{"formula": "cubic TiAuZn2", "sg": "Fm-3m", "xc": "DFT-PBEsol", "softest optical mode frequency at q = 0 (negative if unstable) [cm^-1]": 124.5}
{"formula": "trigonal ordered Cd0.75Zn0.25S0.5Te0.5", "sg": "P3m1", "xc": "hybrid DFT (HSE06)", "computed smallest direct gap [eV]": 0.961, "harmonic average of the effective mass of holes over crystal directions [m₀]": 0.343}